r2SCAN run on BaFe₂P₂(101) surface (I4/mmm), P-terminated, with Fe beneath finished: vacuum work function = 4.3 eV